Calculated properties

Formula; Space group; Case; Theory; Result
Ge3Si; P3m1; -; GGA-PBEsol; energy of formation 0.03 eV/atom
PtAsF; P3m1; -; r2SCAN+rVV10; hole mass (harmonic mean over directions) 0.402 m_e
HfTa2C3; Immm; -; PET-OMat-S (machine-learned potential); volume 11.6 Å³/atom
trigonal In2AlP2Sb; P-3m1; -; r²SCAN; "lattice constant a 3.820 Å; lattice constant c 10.20 Å; density 5.670 g/cm³; mean distance to the nearest neighbour 2.715 Å; shortest distance between two atoms 2.593 Å"
hexagonal TaMoS2Te2; P-6m2; Sc on the Mo site (ScMo), 1 in 4; rev-vdW-DF2; substitution energy -1.38 eV
W4GeSi7; Amm2; neutral Si vacancy (site 3 of 5), 24-atom cell, from the pure elements; PET-OMAD-S (machine-learned potential); defect formation energy 2.12 eV
L12 La3In; Pm-3m; (111) surface, 8.8 Å film; r²SCAN; surface energy 0.80 J/m2
rhombohedral ordered Cd0.5Zn0.5Se; R3m; (11-20) face, 6.2 Å film; GGA-PBEsol; ionization energy 5.66 eV
B2 FeCo; -; (110) face, 5.9 Å film; GGA-PBEsol; "mean distance to the nearest neighbour 2.398 Å; distance between the film's outermost nuclei 4.009 Å; shortest distance between two atoms 2.361 Å"
rhombohedral V2Te3; R-3; -; HSE; largest spin moment on one atom 2.418 μB
orthorhombic NbMo3Se8; Pmm2; Te on the Se site (TeSe) (site 3 of 4), 1 in 16; GFN1-xTB (tight binding); density of states within about 0.4 eV of the Fermi level 0.320 states/eV per atom
SnSi6C7; R3m; Ga substituting for Si (site 5 of 6), 16.7% Ga; GGA-PBEsol; "lattice constant a 3.157 Å; lattice constant c 55.35 Å; mean distance from the doped site to its 4 nearest neighbours 1.991 Å; change in volume per atom 2.474 %"